Computed values

orthorhombic AgRhSnS4 (space group #74); optB88-vdW (remark: doubtful: it includes the strain energy of another functional's geometry); energy of formation -0.6 eV/atom
cubic HfCo3B (space group #221); MACE-MPA-0 (machine-learned potential); energy of formation -0.4 eV/atom
Cs5AuO2Te (space group P4/mmm); DFT (r2SCAN); energy of formation -1.2 eV/atom
orthorhombic MoTa2W3 (space group #35); DFT-LDA; energy of formation -0.1 eV/atom
cubic LiHfRhGe (space group #216); DFT (r2SCAN); energy of formation -0.8 eV/atom
tetragonal BeZn2HgTe4 (space group #111); DFT (r2SCAN); energy of formation -0.4 eV/atom
rhombohedral MoAl5 (space group #167); hybrid DFT (HSE06) (remark: doubtful: it includes the strain energy of another functional's geometry); energy of formation -0.3 eV/atom
tetragonal CaPd2Au4 (space group #139); r2SCAN+SOC; energy of formation -0.5 eV/atom
orthorhombic Mo2PtCo (space group #25); hybrid DFT (HSE06); energy of formation 0.1 eV/atom
orthorhombic Zr2NbIr (space group #40); r2SCAN+D3(BJ)-ATM; energy of formation -0.5 eV/atom
triclinic LiAgCdSiSe3Te (space group #1); DFT (PBEsol); energy of formation -0.5 eV/atom
hexagonal LaCu2Ga3 (space group #191); DFT-LDA; energy of formation -0.5 eV/atom
Pt2HfGe2 (space group I4/mmm); hybrid DFT (HSE06); energy of formation -0.5 eV/atom
rhombohedral ScGa2Al2N5 (space group #160); SevenNet-l3i5 (machine-learned potential); energy of formation -1.1 eV/atom
cubic ScAuCo4 (space group #216); r2SCAN+rVV10; energy of formation -0.2 eV/atom
orthorhombic Zn3SSe2 (space group #71); SCAN (remark: doubtful: it includes the strain energy of another functional's geometry); energy of formation -0.5 eV/atom
tetragonal SrIn2Se4 (space group #97); PBEsol+SOC (remark: doubtful: it includes the strain energy of another functional's geometry); energy of formation -0.9 eV/atom
trigonal MgBeZn2S4 (space group #156); DFT-LDA; energy of formation -1.1 eV/atom
Ta2Pd (space group P4/nmm); hybrid DFT (HSE06); energy of formation -0.3 eV/atom
monoclinic LaBS3 (space group #12); DFT (r2SCAN); energy of formation -1.5 eV/atom
monoclinic Ta2NbC2 (space group #15); WC (remark: doubtful: it includes the strain energy of another functional's geometry); energy of formation -0.6 eV/atom
monoclinic HgMoO4 (space group #15); hybrid DFT (HSE06); energy of formation -1.4 eV/atom
orthorhombic InGa2Sb3 (space group #20); r2SCAN+rVV10 (remark: doubtful: it includes the strain energy of another functional's geometry); energy of formation -0.2 eV/atom
hexagonal Hf2ScN (space group #194); PET-OMat-S (machine-learned potential); energy of formation -0.9 eV/atom
MgCu2O4 (space group Pmna); r2SCAN+D4 (remark: doubtful: it includes the strain energy of another functional's geometry); energy of formation -1.3 eV/atom
rhombohedral NaLiCo2O4 (space group #166), 2/2 superlattice; DFT (PBEsol); energy of formation -1.5 eV/atom
orthorhombic TaWN2 (space group #36); PET-OMAD-S (machine-learned potential); energy of formation -0.9 eV/atom
orthorhombic Y2OS2 (space group #36); HSE06+D3(BJ); energy of formation -3.0 eV/atom
AgTaCu2 (space group P-6m2); hybrid DFT (HSE06); energy of formation 0.2 eV/atom
W2MnRu (space group Fm-3m); DFT (r2SCAN); energy of formation 0.3 eV/atom
Hf3TaRh4 (space group Cm); optB88-vdW (remark: doubtful: it includes the strain energy of another functional's geometry); energy of formation -0.8 eV/atom
trigonal K2Ta2SeS3 (space group #156); DFT (PBEsol); energy of formation -1.2 eV/atom